Simulation summary

TiFeCo₄Si₂ in P4/mmm | r2SCAN meta-GGA | maximum local magnetic moment: 3.10 μB | magnetization: 1.03 T | magnitude of the spin polarisation of the Fermi-level density of states: 100 % | energy of the lowest non-ferromagnetic order relative to the ferromagnetic state: 13 meV per magnetic atom
Th₂Mn₆CoNiP₂₄ in R3̄ | r2SCAN meta-GGA | maximum local magnetic moment: 1.37 μB | magnetization: 0.07 T | magnitude of the spin polarisation of the Fermi-level density of states: 98 % | energy of the lowest non-ferromagnetic order relative to the ferromagnetic state: 15 meV per magnetic atom
La₄IrO₇ in C2/m | r2SCAN meta-GGA (remark: the magnetic order is undecided) | maximum local magnetic moment: 0.17 μB | magnetization: 0.02 T | magnitude of the spin polarisation of the Fermi-level density of states: 26 % | energy of the lowest non-ferromagnetic order relative to the ferromagnetic state: 0.0 meV per magnetic atom
LiCuFeSnS₄ in Pc | r2SCAN meta-GGA | maximum local magnetic moment: 3.26 μB | magnetization: 0.00 T | energy of the lowest non-ferromagnetic order relative to the ferromagnetic state: -5 meV per magnetic atom
Sm2VO5 in Pnma | r²SCAN+U (remark: 4f moments left out) | maximum local magnetic moment: 0.72 μB | magnetization: 0.00 T | energy of the lowest non-ferromagnetic order relative to the ferromagnetic state: -4 meV per magnetic atom
V₆CoSi in Pm3̄ | r2SCAN meta-GGA | maximum local magnetic moment: 0.78 μB | magnetization: 0.00 T | magnitude of the spin polarisation of the Fermi-level density of states: 0.00 % | energy of the lowest non-ferromagnetic order relative to the ferromagnetic state: -7 meV per magnetic atom
copper iron selenide in P4̄m2 | HSEsol | maximum local magnetic moment: 3.67 μB | magnetization: 0.00 T
Fe₆Ge₁₆Si₃ in R3̄m | r2SCAN meta-GGA (remark: the magnetic order is undecided) | maximum local magnetic moment: 2.78 μB | magnetization: 0.32 T | magnitude of the spin polarisation of the Fermi-level density of states: 5 % | energy of the lowest non-ferromagnetic order relative to the ferromagnetic state: 0.0 meV per magnetic atom